According to r2SCAN+rVV10, ordered ScTa0.5Nb0.5N2O (No. 38) (remark: doubtful: it includes the strain energy of another functional's geometry) has an energy of mixing from ScNbN2O and ScTaN2O in the Cmmm structure of -0.112 meV/atom.